Calculated properties

| Compound | Symmetry | System | Method | DOS within ~0.4 eV of EF [states/eV per atom] |
|---|---|---|---|---|
| La2Pt4Al3Sn | #115 | Zn-on-Al substitution (4-fold site), 16.7% Zn doping | r2SCAN-L | 0.568 |
| LaYNi4Ga2 | #187 | neutral Ga self-interstitial, 32 atoms per supercell | DFT-PBEsol | 0.665 |